Calculated properties

| Formula | Symmetry | Theory | R2SCAN gap without the coupling [eV] |
|---|---|---|---|
| ordered Rb0.5K0.5SbO2 | C2, monoclinic | DFT (r2SCAN) | 2.45 |
| potassium hexachlorohafnate(IV) | P21/c, monoclinic | DFT (r2SCAN) | 4.67 |
| Ca2P2S6 | P21/c, monoclinic | DFT (r2SCAN) | 3.52 |
| CsRbLiI3 | Cmcm, orthorhombic | DFT (r2SCAN) | 4.44 |
| CaMgBiI | R-3m | DFT (r2SCAN) | 1.72 |
| Ca2AsBr | C2/c, monoclinic | DFT (r2SCAN) | 1.70 |
| Sr3SbBr3 | Pm-3m, cubic | DFT (r2SCAN) | 1.86 |
| C9H7NO4Zn | C2/c, monoclinic | DFT (r2SCAN) | 3.64 |